Calculated properties

SnGe$_{3}$STe$_{3}$ [#6] / optB88-vdW (remark: doubtful: the gap is so narrow that the bands may be inverted) / electron effective mass 0.17 m_e
TeAsCl [P3m1] / r2SCAN+D3(BJ) / electron effective mass 0.20 m_e
ordered Sn$_{0.5}$Ge$_{2.5}$N$_{4}$ [#216] / BEEF-vdW / electron effective mass 0.14 m_e
Al2Hf2O7 [C2/m] / r2SCAN / electron effective mass 0.60 m_e
CsTl$_{2}$TaO$_{4}$ [#8] / LDA / electron effective mass 0.91 m_e
YScSb2O8 [I-4m2] / PBEsol / electron effective mass 0.38 m_e
Li2ZnGeTe4 [I-4] / SCAN+rVV10 / electron effective mass 0.57 m_e
ordered Ge$_{0.2}$Si$_{0.8}$C [#156] / AK13 / electron effective mass 0.41 m_e
LiCdBiF6 [P3] / optB88-vdW / electron effective mass 1.06 m_e
RbNa2Sc3Te6 [Cm] / PBEsol (remark: doubtful) / electron effective mass 0.67 m_e
Cs$_{4}$TlI$_{5}$ [#79] / r2SCAN+SOC (remark: doubtful) / electron effective mass 0.95 m_e
Y$_{2}$SSe$_{2}$ [#71] / r2SCAN / electron effective mass 0.45 m_e
Rb$_{2}$CP$_{2}$ [#12] / r2SCAN / electron effective mass 1.21 m_e
ordered BaSe$_{0.25}$Te$_{0.75}$ [#47] / r2SCAN+D4 (remark: doubtful) / electron effective mass 0.39 m_e
Bi2STeF2 [P3m1] / rVV10 / electron effective mass 0.47 m_e
PbB$_{2}$SeS$_{3}$ [#5] / SCAN (remark: doubtful) / electron effective mass 1.08 m_e